Simulation summary

Formula	Symmetry	Case	Functional	Remark	Work function φ [eV]
VS2	#136	(100) face, d_slab = 17.0 Å	GGA-PBEsol	-	5.76
NiAs	-	(10-10) film, thickness: approx. 9 Å	r2SCAN+rVV10	-	5.05
LaSe	-	(110) film, about 8 Å thick, with Pb for the outermost La	optB88-vdW	-	3.71
Ti2HfCN2	Imm2	(010) surface, 4.3 Å film	r²SCAN	-	2.61
ordered TiSi0.5Ge0.5	#12	(100) face, d_slab = 6.5 Å	GGA-PBEsol	-	3.69
ordered Al0.5Ga0.5P	#59	(001) face, d_slab = 7.2 Å	GGA-PBEsol	-	5.14
ordered Hf0.5Zr0.5C	#123	(110) face, d_slab = 7.0 Å	r²SCAN	-	3.80
Ti2Mo2CN3	#44	(100) face, d_slab = 7.2 Å	r²SCAN	-	3.67
ordered PtS0.5Te0.5	-	sheet	WC	doubtful	4.63
HfZrN2	Pmmn	(100) surface, 7.9 Å film	r²SCAN	-	3.97
3R-NbS2	#160	sheet, number of layers: 1	GGA-PBE	-	6.05
FeCoB2	Pmc21	(010) surface, 7.9 Å film	GGA-PBEsol	-	4.52
MgMnGe	#129	(100) face, d_slab = 9.7 Å	GGA-PBE	-	4.22
Ta2Ga3	#83	(100) face, d_slab = 22.1 Å	GGA-PBEsol	-	4.27
Ti3CN2	P-3m1	(10-10) surface, 10.5 Å film	optB88-vdW	-	4.12
HfTiRuCu	#99	(110) face, d_slab = 6.6 Å	GGA-PBEsol	-	4.26
RuCoGeSi	#4	(001) face, d_slab = 9.4 Å	GGA-PBEsol	-	4.70
Ga3Te2Se	-	Bi substituting for Te (Bi_Te) (site 4 of 4) in a sheet, substituted fraction x = 1/12	LDA	doubtful: the k-mesh, or the interpolation on it, may be too coarse	5.05
ScBi2SbTe6	-	Pb substituting for Bi (Pb_Bi) (site 2 of 2) in a sheet, substituted fraction x = 1/4	r2SCAN+rVV10	doubtful	5.26
TaW2	#69	(100) face, d_slab = 4.8 Å	GGA-PBEsol	doubtful: the cells may differ in a second way, such as a distortion that only some of them made, so their differences needn't come from the stated change	4.12
Au2InSnSb2	#160	(11-20) face, d_slab = 7.3 Å	GGA-PBE	-	4.27
LaTe3	-	sheet	GGA-PBE	-	5.07
PNbS4	#82	(100) face, d_slab = 14.1 Å	r²SCAN	doubtful: the cells may differ in a second way, such as a distortion that only some of them made, so their differences needn't come from the stated change	5.66
VO2	-	(001) film, thickness: approx. 7 Å	revPBE	-	4.69